Simulation summary

formula, space group, system, theory, result
Sm2Pt3Ge5, Ibam, (010) surface, r2SCAN, surface energy σ 1.05 J m-2
BaO3, P-421m, -, HSE06, enthalpy of formation -1.28 eV/atom
Fe3Co4Ga, P4/mmm, -, r2SCAN, modulus of rigidity (G) 114 GPa; Young's modulus E 290 GPa
Cu₃Cr₄Te₈, "Imm2, No. 44", -, r2SCAN, net magnetization 0.76 μB/atom